{"compound": "TiNb2WP4", "space_group": "Pmm2", "method": "r²SCAN", "formation energy [eV/atom]": -1.0}
{"compound": "Zn4HgS4Te", "space_group": "R3m", "method": "AM05", "remark": "doubtful: it includes the strain energy of another functional's geometry", "formation energy [eV/atom]": -0.5}
{"compound": "Al3Cr8C", "space_group": "P422", "method": "rSCAN", "remark": "doubtful: it includes the strain energy of another functional's geometry", "formation energy [eV/atom]": 0.5}
{"compound": "Y2PdGe", "space_group": "Amm2", "method": "OFR2", "formation energy [eV/atom]": -0.9}
{"compound": "Fe2LaSiP", "space_group": "I4mm", "method": "SevenNet-l3i5 (machine-learned potential)", "formation energy [eV/atom]": -0.8}
{"compound": "Al3BP3Sb", "space_group": "Amm2", "method": "GGA-PBEsol", "formation energy [eV/atom]": -0.3}
{"compound": "SnMo3W3Ge", "space_group": "R3", "method": "r²SCAN+SOC", "formation energy [eV/atom]": 0.1}
{"compound": "Hf2Lu2O7", "space_group": "C2/m", "method": "GGA-PBEsol", "formation energy [eV/atom]": -3.5}